Calculated properties

At the r2SCAN+SOC level, Ba7Ti2Nb4O21 (R-3m) shows a valence-band spin splitting Δv of 0.00 meV, a valence-band spin-splitting strength αv of 0.00 eV Å, a conduction-band split-off energy of 0.075 eV, a spin splitting of the conduction band of 0.00 meV and a conduction-band spin-splitting coefficient α of 0.00 eV Å. At the r2SCAN+U level, CoBiF₅ (C2/c, no. 15) shows a largest spin magnetic moment in an atom-centered sphere of 2.62 Bohr magnetons, a mean spin splitting ⟨ΔEs⟩ of the filled bands (topmost 1 eV) of 0.055 eV and a mean spin splitting ⟨ΔEs⟩ of the empty bands (lowest 1 eV) of 0.031 eV. According to r2SCAN+rVV10, BaP₄Te₂ (Pnma, no. 62) has a Pugh's ratio B/G of 1.67, a P-wave velocity VP of 3.76 km s⁻¹, a transverse speed of sound of 2.17 km s⁻¹, an average acoustic velocity of 2.41 km s⁻¹, a ΘD of 238 K and a minimum lattice thermal conductivity of 0.50 W m-1 K-1. At the r2SCAN+SOC level, Ca6AsN2I3 (C2/m) shows a SOC-corrected r2SCAN band gap of 2.31 eV. At the r2SCAN level, Ni₆MoSb (Pmm2, no. 25) shows a plasma frequency of 3.14 eV, a Fermi velocity vF (rms) of 2.45 ×10⁵ m/s, a product of resistivity and mean free path of 13.3 ×10⁻¹⁶ Ω m², a plasma frequency along the direction where it is lowest of 2.57 eV, a highest plasma frequency ωp in any direction of 3.73 eV and a ρ0λ along the best axis of 9.38 ×10⁻¹⁶ Ω m². According to r2SCAN, ordered W₀.₅Mo₀.₅B (I4₁md, no. 109) has a CIELAB lightness of 84, an a* (CIELAB colour) of -4, a CIE 1976 b* coordinate of 7 and a C*ab of 8. At the r2SCAN+U level, CoMgY₂O₆ (P2₁/c, no. 14) shows a mean net atomic charge of Y from Bader analysis of 2.24 e, a mean net atomic charge of Mg from Bader analysis of 1.75 e, a mean net atomic charge of Co from Bader analysis of 1.69 e and a mean net atomic charge of O from Bader analysis of -1.32 e. According to r2SCAN, La6Ag5Al (Cmmm) has a nearest-neighbour La–Ag distance of 3.20 angstrom and a nearest-neighbour La–Al distance of 3.31 angstrom. At the r2SCAN level, TlCs₂SbF₆ (R3, no. 146) shows an average volume of cesium atoms by Bader partitioning of 37.3 Å3, an average volume of thallium atoms by Bader partitioning of 30.8 Å3, an average volume of antimony atoms by Bader partitioning of 17.4 Å3 and an average volume of fluorine atoms by Bader partitioning of 16.8 Å3. At the r2SCAN level, In₄AgBa₅ (P4/mmm, no. 123) shows a single-crystal elastic constant C11 of 36.5 GPa, a single-crystal elastic constant C12 of 18.4 GPa, a single-crystal elastic constant C13 of 19.6 GPa, a single-crystal elastic constant C33 of 35.9 GPa, a single-crystal elastic constant C44 of 18.1 GPa and a single-crystal elastic constant C66 of 23.4 GPa. According to r2SCAN+SOC, zeolite Li-ABW (LiAlSiO₄·H₂O) has a valence-band spin splitting Δv of 0.00 meV and a spin splitting of the conduction band of 0.00 meV. According to r2SCAN, Fe2Ni3Pt3 (Pmmm) has a magnetic moment per atom of 1.30 μB per atom. According to r2SCAN+U, CuMn₂Fe₃P₆O₂₄ (P1, no. 1) has a single-crystal elastic constant C44 of 50.9 GPa, a single-crystal elastic constant C55 of 40.6 GPa, a single-crystal elastic constant C66 of 55.7 GPa, a single-crystal elastic constant C14 of -12.6 GPa, a single-crystal elastic constant C15 of -0.6 GPa and a single-crystal elastic constant C16 of 16.1 GPa. According to r2SCAN, SnPd₄Sb₃ (Imm2, no. 44) has an interband imaginary permittivity ε″ at 3 eV of 8.3 and an interband imaginary permittivity ε″ at 5 eV of 6.5. According to r2SCAN, In₂Sr₂O₅ (C2/m, no. 12) has a compression modulus of 126 GPa. At the r2SCAN level, SnLa₅Si₂ (I4/mcm, no. 140) shows a resistivity × MFP, worst axis of 49.8 ×10⁻¹⁶ Ω m² and a transport spin polarization of 24 %.